* tetragonal (P42/nmc) Hf0.5Zr0.5O2 with Sc on 3.12% of the cation sites and P on 3.12% of the cation sites, stress-free, one quasi-random Hf15Zr15ScPO64 cell: r2SCAN+rVV10 average Born effective charge of Sc 4.03 e, average Born effective charge of Hf 5.32 e, average Born effective charge of Zr 5.37 e, average Born effective charge of P 4.10 e, average Born effective charge of O -2.63 e